CrMoO$_3$ (2$\bar{1}$$\bar{1}$6) surface (R$\bar{3}$, No. 148) | r2SCAN+U | surface energy γ 2.06 J/m²
BaYAuSe3 (Cmcm) | r2SCAN+rVV10 | magnetic moment 0.00 μ_B/atom
NaCu$_2$ScF$_8$ (I422, No. 97) | r2SCAN+U | V/N 11.4 Å³ per atom
LaPdSn (P-62m) | r2SCAN meta-GGA | density 8.38 g/cm^3 | energy above the convex hull of competing phases -45 meV/atom | E$_{coh}$ 4.75 eV per atom | density of states at the Fermi energy 0.24 per eV per atom
Nb$_2$V$_5$ (P6/mmm, No. 191) | r2SCAN meta-GGA | magnetic moment 0.00 μ_B/atom
PrB$_2$O$_4$Cl (P2$_1$, No. 4) | r2SCAN+rVV10 | heat of formation -2.93 eV per atom
LaAgFe$_2$O$_6$ (02$\bar{2}$1) surface (R32, No. 155) | r2SCAN meta-GGA | surface energy γ 0.96 J/m²
LaPtNbO6 (P21/c) | HSE06 hybrid DFT | calculated E$_g$ 3.07 eV